Simulation summary

Langmuir–Hinshelwood step cyclo[C(C(C)(CH2))CH(O)CHC(C)CHCH](a) + O(a) → cyclo[C(C(C)(CH2))CH(O)CC(C)CHCH](a) + OH(a) over Ru(0001) / RPBE//rev-vdW-DF2 (remark: not checked against measurements) / reaction energy with each species adsorbed separately 1.58 eV